* Sc2Ni2In in P4/mbm, neutral nickel vacancy (VNi), calculated in a cell of 30 atoms: GGA-PBEsol (remark: doubtful: the average over energy may be far from the value at the Fermi level itself, and can even change the other way) density of states within about 0.4 eV of the Fermi level 0.736 states/eV per atom
* Ti3AlC in Pm-3m, neutral O interstitial, 40-atom cell: r²SCAN density of states within about 0.4 eV of the Fermi level 0.605 states/eV per atom
* NiSi2 in Fm-3m: GGA-PBEsol density of states within about 0.4 eV of the Fermi level 0.292 states/eV per atom
* MoVSSe3 in P3m1, neutral vanadium on the molybdenum site, calculated in a cell of 24 atoms: PBE+D3(BJ) density of states within about 0.4 eV of the Fermi level 0.459 states/eV per atom, spin polarisation near the Fermi level -18.90 %, net spin moment of the cell 3.206 μB, largest spin moment on one atom 0.752 μB
* W4Re3 in I4mm: DFT-LDA density of states within about 0.4 eV of the Fermi level 0.771 states/eV per atom
* ZrTe2 in P-3m1: DFT-LDA density of states within about 0.4 eV of the Fermi level 0.334 states/eV per atom
* MoSiC2 in R3m, neutral carbon on the molybdenum site (CMo), calculated in a cell of 28 atoms: GGA-PBEsol density of states within about 0.4 eV of the Fermi level 0.420 states/eV per atom
* FeSiAs in F-43m, neutral silicon vacancy (VSi), calculated in a cell of 24 atoms: GGA-PBEsol density of states within about 0.4 eV of the Fermi level 0.807 states/eV per atom
* Mo3CrN4 in P-6m2: r2SCAN+rVV10 (remark: doubtful) density of states within about 0.4 eV of the Fermi level 0.511 states/eV per atom
* Ge3Si5C5Sn3 in Pm, boron incorporated on the carbon sublattice (BC) (site 5 of 5), 10% B substitution: r²SCAN density of states within about 0.4 eV of the Fermi level 0.104 states/eV per atom
* Hf2TiCN2 in P3m1, chlorine incorporated on the carbon sublattice (ClC), 1 out of 4: GGA-PBEsol density of states within about 0.4 eV of the Fermi level 0.329 states/eV per atom
* Hf2Ta2VC5 in R3m: r²SCAN density of states within about 0.4 eV of the Fermi level 0.303 states/eV per atom
* CsCl-type ZrRu, tungsten incorporated on the zirconium sublattice (WZr), 1 out of 16: GGA-PBE density of states within about 0.4 eV of the Fermi level 0.469 states/eV per atom
* ZrSnSe4 in P2/m, bismuth incorporated on the tin sublattice (BiSn), 1 out of 4: r²SCAN (remark: doubtful) density of states within about 0.4 eV of the Fermi level 0.213 states/eV per atom
* alpha-Sr2VO4, neutral vanadium vacancy (Vac_V), calculated in a cell of 35 atoms: GGA-PBEsol (remark: doubtful: the average over energy may be far from the value at the Fermi level itself, and can even change the other way) density of states within about 0.4 eV of the Fermi level 0.018 states/eV per atom
* ZrTiSi4 in F222, Ta substituting for Zr, 1 in 6: GGA-PBEsol density of states within about 0.4 eV of the Fermi level 0.336 states/eV per atom
* hexagonal NiSb, (11-20)-oriented surface, 7.8 Å thick: GGA-PBEsol density of states within about 0.4 eV of the Fermi level 0.593 states/eV per atom
* Al3Zn in Pm-3m, copper incorporated on the aluminum sublattice (CuAl), 1 out of 24: GGA-PBE density of states within about 0.4 eV of the Fermi level 0.395 states/eV per atom
* TaWS3Te in P3m1, nitrogen incorporated on the sulfur sublattice (NS) (site 3 of 3), 3.7% N substitution: PBE+D3(BJ) density of states within about 0.4 eV of the Fermi level 0.383 states/eV per atom
* Na4Au2CSe in Amm2, tellurium incorporated on the selenium sublattice (TeSe), 1 out of 4: DFT-LDA (remark: doubtful) density of states within about 0.4 eV of the Fermi level 0.061 states/eV per atom
* ordered Zr0.4Ti0.6 in Cm, tantalum incorporated on the titanium sublattice (TaTi) (site 2 of 6), 1 out of 18: GGA-PBEsol (remark: doubtful: the average over energy may be far from the value at the Fermi level itself, and can even change the other way) density of states within about 0.4 eV of the Fermi level 1.303 states/eV per atom
* RhCuAl4 in I422, neutral copper vacancy (VCu), calculated in a cell of 24 atoms: PW91 density of states within about 0.4 eV of the Fermi level 0.443 states/eV per atom
* Sr3Hg2 in P4/mbm: r²SCAN density of states within about 0.4 eV of the Fermi level 0.824 states/eV per atom
* SiGe2C in P-4m2, Ga substituting for Si, 1 in 8: GGA-PBEsol density of states within about 0.4 eV of the Fermi level 0.164 states/eV per atom
* NbSnSe4 in P-3m1, neutral tin vacancy (VSn), calculated in a cell of 24 atoms: PBE+D3(BJ) density of states within about 0.4 eV of the Fermi level 0.666 states/eV per atom
* ThAl3 in P63/mmc: GGA-PBEsol density of states within about 0.4 eV of the Fermi level 0.505 states/eV per atom
* TaSe2, Sb substituting for Ta in a sheet, 25% Sb: revPBE (remark: doubtful) density of states within about 0.4 eV of the Fermi level 0.433 states/eV per atom
* Si2CGe in P63mc: GGA-PBEsol density of states within about 0.4 eV of the Fermi level 0.212 states/eV per atom
* TaTi3Si3Ge in Pmm2, indium incorporated on the germanium sublattice (InGe), 1 out of 4: DFT-LDA density of states within about 0.4 eV of the Fermi level 0.610 states/eV per atom
* GePbCSn in R3m: r²SCAN density of states within about 0.4 eV of the Fermi level 0.203 states/eV per atom
* WMoAl10 in P312, neutral W-on-Al antisite (site 4 of 5), 36-atom cell: WC density of states within about 0.4 eV of the Fermi level 0.288 states/eV per atom
* LiAg in R-3m: WC density of states within about 0.4 eV of the Fermi level 0.287 states/eV per atom